At the HSEsol level, Cs2NaI3 (space group Pnma) shows a calculated band-gap energy of 4.63 eV.
According to HSE06, ScAsO3 (space group R-3) has a calculated smallest valence-to-conduction band separation at the same k-point of 4.76 eV.
According to r²SCAN+rVV10, RaHfF6 (space group R-3) has a crystallographic density D_x of 7.09 g/cm^3, a ΔE vs. competing phases of -42 meV atom⁻¹ and a cohesive energy per atom of 5.90 eV per atom.
At the GLLB-SC level, half-Heusler niobium iron antimonide shows a calculated GLLB-SC direct–fundamental gap difference of 0.73 eV.